Simulation summary

Within OFR2, alpha-Sn is found to have a DOS near E_F (about ±0.2 eV) of 0.035 states/eV per atom.